{"compound": "Sn2Zn2SbP3", "space_group": "P2221", "method": "DFT-r2SCAN", "formation energy [eV per atom]": -0.18}
{"compound": "Mg2GeSiN4", "space_group": "I-42m", "method": "DFT-r2SCAN", "volume [Å³ per atom]": 11.0}
{"compound": "Ti3Ca2O8", "space_group": "C2/m", "method": "G0W0 from r²SCAN, with spin-orbit coupling where it matters, at 300 K", "density-of-states mass of the electrons by G0W0 [mₑ]": 2.79}
{"compound": "Mo2ScTlO8", "space_group": "P-3m1", "method": "r²SCAN+rVV10", "calculated band gap [eV]": 3.72}
{"compound": "HfMnLiSe4", "space_group": "Imma", "system": "temperature: 300, mass of: Hf, mass: 54.9", "method": "Boltzmann equation in r²SCAN, with Hf's mass set to 54.9", "mean width of the phonons, as a share of their frequency, at 300 K by the Boltzmann equation in r2SCAN, with one element's mass changed [%]": 4.01, "share of the lattice thermal conductivity that is tunnelling between modes at 300 K by the Boltzmann equation in r2SCAN, with one element's mass changed [%]": 9.16, "share of the heat-carrying phonons' scattering that is by four-phonon collisions at 300 K by the Boltzmann equation in r2SCAN, with one element's mass changed [%]": 17.7, "free path beyond which half of the heat is carried at 300 K by the Boltzmann equation in r2SCAN, with one element's mass changed [nm]": 29.0}
{"compound": "Mg3(BO3)2", "space_group": "Pnnm", "method": "DFT-r2SCAN", "formation energy [eV per atom]": -2.88}
{"compound": "CdHo2S4 spinel", "method": "r²SCAN+rVV10", "remark": "4f levels left out", "calculated band gap [eV]": 1.52}
{"compound": "Nb3CoS6", "space_group": "P6322", "method": "DFT-r2SCAN", "bulk modulus [GPa]": 86}
{"compound": "Be2ZnTe3", "space_group": "Cc", "method": "DFT-HSE06", "lattice thermal conductivity along a at 300 K by the Boltzmann equation in HSE06 [W/(m K)]": 18.78, "lattice thermal conductivity along b at 300 K by the Boltzmann equation in HSE06 [W/(m K)]": 16.85, "lattice thermal conductivity along c at 300 K by the Boltzmann equation in HSE06 [W/(m K)]": 18.41, "free path beyond which half of the heat is carried at 300 K by the Boltzmann equation in HSE06 [nm]": 226.0, "mean lattice thermal conductivity with one isotope of each element at 300 K by the Boltzmann equation in HSE06 [W/(m K)]": 19.50, "share of the heat-carrying phonons' scattering that is by four-phonon collisions at 300 K by the Boltzmann equation in HSE06 [%]": 7.0}
{"compound": "FeGeO3 clinopyroxene", "space_group": "C2/c", "method": "r²SCAN+U", "formation energy [eV per atom]": -1.77}
{"compound": "Cd3HgSe4", "space_group": "P-43m", "method": "r²SCAN+rVV10", "lattice thermal conductivity in its best direction at 300 K by the Boltzmann equation in r2SCAN [W/(m K)]": 1.19}
{"compound": "BaCaTi2O6", "space_group": "I4mm", "method": "DFT-HSE06", "volume [Å³ per atom]": 12.5}
{"compound": "Tl2Li2GeTe4", "space_group": "C222", "method": "DD-RSH-CAM with spin-orbit coupling", "calculated excess of the least direct gap over the band gap by DD-RSH-CAM [eV]": 0.10}
{"compound": "Sc2NaS3", "space_group": "P63/mmc", "method": "isotropic Eliashberg theory in r²SCAN", "superconducting temperature by isotropic Eliashberg theory [K]": 0.2}
{"compound": "HgAg2GeSe4", "space_group": "I-42m", "method": "DFT-HSE06", "volume [Å³ per atom]": 26.8}
{"compound": "Li2VF6", "space_group": "P42/mnm", "method": "DFT-r2SCAN", "volume [Å³ per atom]": 10.3}